Calculated properties

Compound	Theory	Remark	Electronic energy change of the reaction, ΔE [eV]	Reaction free energy at 200 °C with each gas at 1 bar [eV]	Reaction free energy at 300 °C with each gas at 1 bar [eV]	Reaction free energy at 400 °C with each gas at 1 bar [eV]
reaction TaI5(g) + 7/3 [AlCl3]2(g) + 7 H2(g) → Al3Ta(s) + 5/3 AlI3(g) + 14 HCl(g)	r2SCAN+rVV10//rev-vdW-DF2	this method missed its lab check, putting depositions too far uphill	15.28	11.35	10.55	9.76